| Crystal | System | Method | Remark | Energy relative to the polar Pca21 phase [meV per formula unit] |
|---|---|---|---|---|
| monoclinic (P21/c) ZrO2 with Ge on 3.12% of the cation sites | stress-free, one quasi-random Zr31GeO64 cell | r²SCAN | not checked against measurements | -46.6 |
| Ti-doped t-HfO2 (P42/nmc, 9.38% Ti on cation sites) | fully relaxed, single Hf29Ti3O64 SQS | LDA | the same calculation in r2SCAN+rVV10 missed its lab check; the tetragonal cell is distorted, and is tetragonal only on average | 45.7 |
| Cd-doped orthorhombic Pbcn Hf0.5Zr0.5O2 with 3.12% of cation sites doped and charge-compensating O vacancies on 1.56% of O sites | fully relaxed, single Zr16Hf15CdO63 SQS | r²SCAN+rVV10 | not checked against measurements | 108.6 |
| monoclinic (P21/c) Hf0.5Zr0.5O2 with W on 12.5% of the cation sites and compensating vacancies on 6.25% of the cation sites | stress-free, one quasi-random Zr14Hf12W4O64 cell | PBEsol | not checked against measurements; the polar phase is strongly distorted | -71.0 |